First-principles data

| formula | space group | method | result |
|---|---|---|---|
| Zn2NiO3 | P-3m1 | r2SCAN+U | gain of a non-collinear order over the lowest collinear one 1.3 meV per magnetic atom; gain of a non-collinear order with the crystal held 1.2 meV per magnetic atom; gain of a non-coplanar order over the lowest flat or collinear one 0.0 meV per magnetic atom; gain of the lowest order found, collinear or not, over the try's own 1.3 meV per magnetic atom; angle between the nearest spins that lie on no one line 60 °; net moment per magnetic atom with spins free to turn 0.00 μB |
| Mn2Rh3O8H | R-3m | DFT (r2SCAN) | gain of a non-collinear order over the lowest collinear one 11.9 meV per magnetic atom; gain of a non-collinear order with the crystal held 22.6 meV per magnetic atom; gain of a non-coplanar order over the lowest flat or collinear one 0.0 meV per magnetic atom; gain of the lowest order found, collinear or not, over the try's own 19.2 meV per magnetic atom; angle between the nearest spins that lie on no one line 120 °; net moment per magnetic atom with spins free to turn 0.00 μB |
| Cu2BeO3 | I-4m2 | r2SCAN+U | gain of a non-collinear order over the lowest collinear one 1.0 meV per magnetic atom; gain of a non-collinear order with the crystal held 1.5 meV per magnetic atom; gain of a non-coplanar order over the lowest flat or collinear one 0.0 meV per magnetic atom; gain of the lowest order found, collinear or not, over the try's own 1.9 meV per magnetic atom; angle between the nearest spins that lie on no one line 60 °; net moment per magnetic atom with spins free to turn 0.00 μB |
| SrCa3Ni2Ir2O12 | Pnn2 | DFT (r2SCAN) | gain of a non-collinear order over the lowest collinear one 0.0 meV per magnetic atom; gain of a non-collinear order with the crystal held 0.0 meV per magnetic atom; gain of a non-coplanar order over the lowest flat or collinear one 0.0 meV per magnetic atom; gain of the lowest order found, collinear or not, over the try's own 0.0 meV per magnetic atom; net moment per magnetic atom with spins free to turn 0.00 μB; magnetisation with spins free to turn 0.00 T |
| K4NaBi11Fe12O38 | I-4m2 | r2SCAN+rVV10 | gain of a non-collinear order over the lowest collinear one 7.8 meV per magnetic atom; gain of a non-collinear order with the crystal held 6.0 meV per magnetic atom; gain of a non-coplanar order over the lowest flat or collinear one 0.8 meV per magnetic atom; gain of the lowest order found, collinear or not, over the try's own 7.8 meV per magnetic atom; angle between the nearest spins that lie on no one line 129 °; net moment per magnetic atom with spins free to turn 0.00 μB |
| MnFe6In3GaGeO18 | Pnn2 | r2SCAN+U | gain of a non-collinear order over the lowest collinear one 9.5 meV per magnetic atom; gain of a non-collinear order with the crystal held 8.1 meV per magnetic atom; gain of a non-coplanar order over the lowest flat or collinear one 0.0 meV per magnetic atom; gain of the lowest order found, collinear or not, over the try's own 9.5 meV per magnetic atom; lead of the lowest order, collinear or not, over parallel spins 214 meV per magnetic atom |
| MnNi4Be2Ga | P4/mmm | DFT (LDA) | gain of a non-collinear order over the lowest collinear one 0.0 meV per magnetic atom; gain of a non-collinear order with the crystal held 0.0 meV per magnetic atom; gain of a non-coplanar order over the lowest flat or collinear one 0.0 meV per magnetic atom; gain of the lowest order found, collinear or not, over the try's own 0.0 meV per magnetic atom; net moment per magnetic atom with spins free to turn 0.00 μB; magnetisation with spins free to turn 0.00 T |
| TiV2O4 | P-3m1 | DFT (r2SCAN) | gain of a non-collinear order over the lowest collinear one 0.0 meV per magnetic atom; gain of a non-collinear order with the crystal held 21.9 meV per magnetic atom; gain of a non-coplanar order over the lowest flat or collinear one 0.0 meV per magnetic atom; gain of the lowest order found, collinear or not, over the try's own 0.0 meV per magnetic atom; net moment per magnetic atom with spins free to turn 0.00 μB; magnetisation with spins free to turn 0.00 T |
| Ba2NiSbO6 | R-3m | DFT (r2SCAN) | gain of a non-collinear order over the lowest collinear one 2.0 meV per magnetic atom; gain of a non-collinear order with the crystal held 1.9 meV per magnetic atom; gain of a non-coplanar order over the lowest flat or collinear one 0.0 meV per magnetic atom; gain of the lowest order found, collinear or not, over the try's own 2.0 meV per magnetic atom; angle between the nearest spins that lie on no one line 120 °; net moment per magnetic atom with spins free to turn 0.00 μB |
| ferrous molybdate (FeMoO4) | I4_1md | r2SCAN+U | gain of a non-collinear order over the lowest collinear one 3.5 meV per magnetic atom; gain of a non-collinear order with the crystal held 4.2 meV per magnetic atom; gain of a non-coplanar order over the lowest flat or collinear one 0.0 meV per magnetic atom; gain of the lowest order found, collinear or not, over the try's own 5.9 meV per magnetic atom; angle between the nearest spins that lie on no one line 56 °; net moment per magnetic atom with spins free to turn 0.00 μB |
| ZrTcO4 | I4_1md | DFT (r2SCAN) | gain of a non-collinear order over the lowest collinear one 0.0 meV per magnetic atom; gain of a non-collinear order with the crystal held 0.0 meV per magnetic atom; gain of a non-coplanar order over the lowest flat or collinear one 0.0 meV per magnetic atom; gain of the lowest order found, collinear or not, over the try's own 0.0 meV per magnetic atom; net moment per magnetic atom with spins free to turn 0.00 μB; magnetisation with spins free to turn 0.00 T |
| Li2CrNb2S6 | P-3m1 | r2SCAN+rVV10 | gain of a non-collinear order over the lowest collinear one 0.0 meV per magnetic atom; gain of a non-collinear order with the crystal held 4.7 meV per magnetic atom; gain of a non-coplanar order over the lowest flat or collinear one 0.0 meV per magnetic atom; gain of the lowest order found, collinear or not, over the try's own 0.0 meV per magnetic atom; net moment per magnetic atom with spins free to turn 0.00 μB; magnetisation with spins free to turn 0.00 T |